First-principles data

unsupported (101) nanosheet comprising 8 cationic layers of orthorhombic Pca21-HfO2, P ∥ c, NH2⁻(ads) on the P+ face and H⁺(ads) on the P− face, 1 of each per 36 Å² cell
functional: HSE06 on r²SCAN+rVV10 geometries
remark: not checked against measurements; sensitive to the arrangement of H; the k-mesh can miss a band edge
ionisation energy of the positively polarised face: 6.90 eV
IE of the P⁻ face: 6.46 eV
electron affinity of the positive polar surface: 1.87 eV
E_vac − E_CBM at the negative polar face: 1.44 eV
computed VBM–CBM gap (counting any surface states): 5.03 eV

inward diffusion of O at the Si-terminated TaSi2(10-12) surface, the most weakly bound atom of an adsorbed layer of 4.9 O atoms/nm² (5 per cell), with the others left on the surface, from its most stable site on the surface to that up to 2.15 Å deep
functional: r²SCAN+rVV10 + harmonic transition-state theory on rescaled rev-vdW-DF2 geometries and vibrations
remark: not checked against measurements; the saddle leads to a state with a displaced host atom
log₁₀(k/s⁻¹) at 200 °C: -4.5
log₁₀(k/s⁻¹) at 300 °C: -1.4
log₁₀(k/s⁻¹) at 400 °C: 0.7